Computed values

| formula | symmetry | system | method | remark | result |
|---|---|---|---|---|---|
| AlC₂InV₄ | P6̄m2 | - | GGA-PBEsol | - | density of states within about 0.2 eV of the Fermi energy 0.595 states/eV per atom |
| Zr5Ni2Pd | P-4m2 | - | r2SCAN meta-GGA | - | density of states within about 0.2 eV of the Fermi energy 0.843 states/eV per atom |
| Ni₄Ti₃ | I4/mmm | - | GGA-PBEsol | - | density of states within about 0.2 eV of the Fermi energy 1.091 states/eV per atom |
| Ca₅Pt₄ | C2/m | - | MGGAC | doubtful | density of states within about 0.2 eV of the Fermi energy 0.271 states/eV per atom |
| RuSn2 | I4/mcm | -0.8% uniaxial strain along [100] | GGA-PBEsol | - | density of states within about 0.2 eV of the Fermi energy 0.639 states/eV per atom; strain energy 0.702 meV atom⁻¹; uniaxial tensile stress (negative in compression) -1.478 GPa |
| AuY₈ | P6̄2m | - | MGGAC | - | density of states within about 0.2 eV of the Fermi energy 0.848 states/eV per atom |
| Ag₂BaPbSi | I4mm | - | DFT-LDA | - | density of states within about 0.2 eV of the Fermi energy 0.374 states/eV per atom |
| InNbCN | P-6m2 | - | TPSS | - | density of states within about 0.2 eV of the Fermi energy 0.601 states/eV per atom |
| Te₂Zr | P6₃mc | uniaxial [112̄0] strain of +3.6%, laterally clamped | r2SCAN+D3(BJ) | - | density of states within about 0.2 eV of the Fermi energy 0.205 states/eV per atom; strain energy 8.698 meV atom⁻¹; uniaxial tensile stress (negative in compression) 2.436 GPa |
| AuPt₂Sr₆ | P3̄1m | (0001)-plane biaxial strain: -2.4% | MS-PBEl | doubtful: the k-mesh, or the interpolation on it, may be too coarse | density of states within about 0.2 eV of the Fermi energy 0.513 states/eV per atom |
| AuSr₂Zn | P2₁/m | (001)-plane biaxial strain: +0.75% | r2SCAN meta-GGA | - | density of states within about 0.2 eV of the Fermi energy 0.694 states/eV per atom; strain energy 0.384 meV atom⁻¹; average in-plane normal stress (+ tensile, − compressive) 0.287 GPa |
| TiIr2Ga | Fm-3m | - | AM05+SOC | - | density of states within about 0.2 eV of the Fermi energy 1.148 states/eV per atom |